Task: estimate the r2SCAN+rVV10 result for CrSc₃Na₄Te₈ (No. 166).
Answer: mean energy of the filled tellurium 5p states measured from the valence band edge -2.37 eV

Q: What does r2SCAN+rVV10 give for Cm₄Po₃S₄ (No. 12)?
A: The mean energy of the filled sulfur 3p states measured from the valence band edge is -2.64 eV.

Task: estimate the r2SCAN+rVV10 result for Tl3RuBr6 (P21/c).
Answer: mean energy of the filled bromine 4p states measured from the valence band edge -2.84 eV

Task: estimate the r2SCAN+rVV10 result for BiPb₂RbCl₈ (No. 10).
Answer: mean energy of the filled bismuth 6s states measured from the valence band edge -9.27 eV, occupation n_6p per Bi atom 1.8, occupation n_3p per Cl atom 5.5 and mean energy of the filled chlorine 3p states measured from the valence band edge -1.90 eV

Task: estimate the r2SCAN result for HgCu₂SiSe₃S (No. 8).
Answer: mean energy of the filled selenium 4p states measured from the valence band edge -3.71 eV, occupation n_3p per S atom 4.8 and mean energy of the filled sulfur 3p states measured from the valence band edge -4.30 eV

Q: What does r2SCAN give for Zn₃GdAs₃ (No. 194)?
A: The mean energy of the filled arsenic 4s states measured from the valence band edge is -11.34 eV, the occupation n_4p per As atom is 4.5 and the mean energy of the filled arsenic 4p states measured from the valence band edge is -3.03 eV.

Task: estimate the r2SCAN+rVV10 result for HfAg₂Cs₂Te₄ (No. 21).
Answer: mean energy of the filled tellurium 5s states measured from the valence band edge -10.67 eV, occupation n_5p per Te atom 4.8 and mean energy of the filled tellurium 5p states measured from the valence band edge -1.98 eV

Task: estimate the r2SCAN result for HgCu₂SiSe₄ (No. 31).
Answer: mean energy of the filled selenium 4p states measured from the valence band edge -3.78 eV

Task: estimate the r2SCAN+rVV10 result for Pb2PoS (R-3m).
Answer: mean energy of the filled sulfur 3p states measured from the valence band edge -2.62 eV

Q: What does r2SCAN+rVV10 give for PbAg₄Cl₆ (No. 8)?
A: The mean energy of the filled chlorine 3p states measured from the valence band edge is -2.78 eV.

Q: What does r2SCAN+rVV10 give for Li3Sc2PuTe6 (C2/m)?
A: The mean energy of the filled tellurium 5s states measured from the valence band edge is -10.74 eV, the occupation n_5p per Te atom is 4.8 and the mean energy of the filled tellurium 5p states measured from the valence band edge is -2.35 eV.

Task: estimate the r2SCAN+U+rVV10 result for MnCdTl₂Cl₆ (No. 148).
Answer: mean energy of the filled manganese 3d states measured from the valence band edge -2.95 eV, occupation n_3p per Cl atom 5.6 and mean energy of the filled chlorine 3p states measured from the valence band edge -2.32 eV

Task: estimate the r2SCAN+rVV10 result for C₄H₁₀Cl₄HfSe₂ (No. 4).
Answer: mean energy of the filled chlorine 3p states measured from the valence band edge -2.09 eV

Task: estimate the r2SCAN result for CuSmBaS₃ (No. 63).
Answer: mean energy of the filled sulfur 3p states measured from the valence band edge -2.69 eV

Q: What does r2SCAN+U+rVV10 give for Cu₂Pb₂Cl₇ (No. 12)?
A: The mean energy of the filled chlorine 3p states measured from the valence band edge is -2.26 eV.

Task: estimate the r2SCAN+rVV10 result for SnMgCu₂Te₄ (No. 82).
Answer: mean energy of the filled tellurium 5s states measured from the valence band edge -11.65 eV, occupation n_5p per Te atom 4.7 and mean energy of the filled tellurium 5p states measured from the valence band edge -3.10 eV